Computed values

Formula, Case, Theory, Remark, Result
a-SiO2 with F at an areal density of 4.1 × 10¹⁴ cm⁻², "etch step (*O)3SiF + HF(g) + NH3(g) → (*O)2SiF2 + *OH + NH3(g) (HF breaking the Si-O back bond, with NH3 as the proton's relay), at the Si that starts bonded to F at 1.56, O at 1.61, O at 1.62 and O at 1.64 Å, whose 1.64 Å bond breaks, 1.45 nm² cell", rev-vdW-DF2//r2SCAN+rVV10, "not checked against measurements; one patch of a glass that a learned potential made; one site of one small amorphous model; the surface is metastable, as it has a lower form", co-adsorption energy of the two reactant molecules (negative if bound) -1.27 eV; ΔE_rxn with reactants and products at infinite separation -1.18 eV; reaction energy from separated reactants to separated products at the most favorable site found -1.28 eV; ΔE_rxn from isolated reactants to adsorbed products (before desorption) -2.01 eV; desorption energy of the gas-phase product 0.83 eV
amorphous Si3N4 slab bearing 4.3 NH2 and 4.3 NH per square nanometer of surface, "etch step (*N)SiF3 + HF(g) + H2O(g) → *NH + H2O(g) + SiF4(g) (HF breaking the last Si-N back bond, with H2O as the proton's relay; once the site has reacted with 2 HF; the site also has a dative bond to *NH2), at the Si that starts bonded to F at 1.61, F at 1.61, F at 1.63, N at 1.72 and N at 2.15 Å, whose 1.72 Å bond breaks, 1.16 nm² cell", rev-vdW-DF2//r2SCAN+rVV10, "not checked against measurements; one patch of a glass that a learned potential made; one site of one small amorphous model; the surface is metastable, as it has a lower form", co-adsorption energy of the two reactant molecules (negative if bound) -1.30 eV